First-principles data

formula  space group  system  functional  magnetic moment [Bohr magnetons per atom]
Cr2Ti2HfN5  R3m, #160  (10-10) in-plane biaxial strain of -2.4%  DFT (PBEsol)  0.4